A neutral S vacancy (3-fold site) in Rb2CaZn2S4 [C2/m] (36-atom cell, from the pure elements) was studied in DFT-LDA (remark: doubtful: it includes the strain energy of another functional's geometry), where its formation energy equals 3.93 eV. Te on the Sb site (Te_Sb) in In3GaAs2Sb2 [Pmm2, No. 25] (sublattice concentration 1/8) was studied in HSE (remark: doubtful: it includes the strain energy of another functional's geometry), where its substitution energy equals 0.06 eV.